Computed values

1. N2SY3 (P6_3/mmc): DFT (r2SCAN) reflection dip wavelength λ_dip 480 nm, R at the reflectance dip 8 %
2. U4Ru7Ge6 (Im-3m): DFT (r2SCAN) U 6d PDOS at E_F (states/eV/U atom) 0.50, U 5f PDOS at E_F (states/eV/U atom) 2.62, Ru 4d PDOS at E_F (states/eV/Ru atom) 0.60, Ge 4s PDOS at E_F (states/eV/Ge atom) 0.015, Ge 4p PDOS at E_F (states/eV/Ge atom) 0.25
3. Mg2Ir3Ge2 (R-3m): DFT (r2SCAN) DOS at E_F 0.44 per eV per atom
4. Al4Au4Mg3 (Immm): DFT (r2SCAN) ρλ product along the least favorable axis 15.6 ×10⁻¹⁶ Ω m²